## C interstitial near the interface of SiO<sub>2</sub> on both c-plane faces of 4H-SiC (model no. 3), 1.3 Å into the amorphous SiO2 from interface 1, the Si face, (0001), of 4H-SiC against SiO2, bonded to 1 O + 1 Si at charge +2, bonded to 1 O + 2 Si at charge -2, Fermi level at the VBM of 4H-SiC, against graphite
r2SCAN results
remark: one site in one model; includes a wider rearrangement of the stack; not checked against measurements
formation energy (q = +2): 4.16 eV
formation energy (q = +1): 3.54 eV
formation energy (q = 0): 3.60 eV
formation energy (q = -1): 6.05 eV
formation energy (q = -2): 8.99 eV